formula  symmetry  system  functional  remark  result  experiment
Zn3RuOs2F18  P3  -  SevenNet-0 (machine-learned potential)  -  E_form -1.8 eV per atom  -
Ta2NbV2N5  P3m1  -  r²SCAN+D3(BJ)-ATM  -  density of states within about 0.4 eV of the Fermi energy 0.116 states/eV per atom  -
CoPtNiSi3  R3m  (11-20) facet, d_slab = 3.7 Å  r²SCAN+rVV10  doubtful: the cells may differ in a second way, such as a distortion that only some of them made, so their differences needn't come from the stated change  work function 4.9 eV  -
Al2Si2O7  P21/c  (010) facet, d_slab = 9.3 Å  HSE06  -  ionisation energy 9.0 eV  -
Li4Cd4TiAg  P4/m  -  LDA (VWN)  doubtful: it includes the strain energy of another functional's geometry  enthalpy of mixing ΔH_mix from the P4/m end members Li2Cd2Ag and Li2Cd2Ti 52.22 meV/atom  -
MgTaPd6  P4/mmm  -  HISS  -  density of states within about 0.4 eV of the Fermi energy 0.207 states/eV per atom  -
cubic potassium tantalate  -  cesium substituting for potassium, 1 out of 8  r2SCAN  doubtful  energy of substitution 1.7 eV  -
Ca2Mg5As3N2  I4/mmm  -  HSE12s  -  density of states within about 0.4 eV of the Fermi energy 0.435 states/eV per atom  -
Zr3Ni2Si4  C2/m  (010) facet, d_slab = 7.8 Å  PBEsol  -  density of states within about 0.2 eV of the Fermi energy 0.509 states/eV per atom  -
RuCu4Al5  Cm  neutral antisite copper on the aluminum sublattice (next to 5 Cu and 1 Ru), vs. pure elements, 30 atoms/cell  r2SCAN  doubtful: a label or description may not fit the structure that was computed  E_form 0.8 eV  -
Fr2ScAgCl6  Fm-3m  (110) facet, d_slab = 7.3 Å  HISS+SOC  -  ionisation energy 8.2 eV  -
NaOsO3  Pnma  -  HSE06  doubtful: it includes the strain energy of another functional's geometry  E_form -1.1 eV per atom  -
MgMnBi2S4Br2  C2/m  (110) facet, d_slab = 11.1 Å  PBEsol+U  not the ground state  E_vac − E_CBM 4.1 eV  -
Rh3Cu  P-6m2  neutral antisite rhodium on the copper sublattice, 36-atom simulation cell  r²SCAN+SOC  -  density of states within about 0.4 eV of the Fermi energy 1.441 states/eV per atom  -
Rh5Sn  Cmmm  neutral tin-site vacancy, 36-atom simulation cell  LDA  -  density of states within about 0.4 eV of the Fermi energy 1.308 states/eV per atom  -
ordered Mg0.5Cd0.5Te0.75S0.25  Cm  -  r2SCAN  -  compression modulus 43 GPa  -
CsCl-type MnPd  -  silver substituting for palladium, 1 out of 16  HSE03  doubtful: the result may have an error that comes from the set-up or the analysis  maximum site-projected spin moment 4.408 Bohr magnetons  -
ScAuIn  P-6m2  (11-20) facet, d_slab = 9.3 Å  HSE06  doubtful: it includes the strain energy of another functional's geometry  surface energy σ 1.2 J/m^2  -
ordered Cd0.8Hg0.2S0.6Se0.4  R3m  (010) facet, d_slab = 4.2 Å  PBEsol  -  E_vac − E_CBM 4.0 eV  -
SrCaAg  C2/m  (001) facet, d_slab = 14.5 Å  PBEsol  -  work function 2.7 eV  -
BaTiO3  P21/m  -  HSE06  -  theoretical largest eigenvalue gap in the neighborhood of the Fermi level 5.323 eV; theoretical E_gap (HOMO-LUMO) 5.323 eV  BaTiO3 (tetragonal perovskite): band gap 3.2 eV (approximate value)
Sc2NiAl8  P4/mmm  zirconium substituting for scandium, 1 out of 8  vdW-DF3-opt1  -  energy of substitution 0.0 eV  -
OsHBr2Cl4  C2/m  -  r²SCAN+D3(BJ)  doubtful  direction-averaged hole mass m_h (harmonic mean) 2.143 m0  -
Al3PAsSb  P3m1  Si substituting for As (site 1 of 2), 1 in 8  TM  doubtful: it includes the strain energy of another functional's geometry  energy of substitution 1.5 eV  -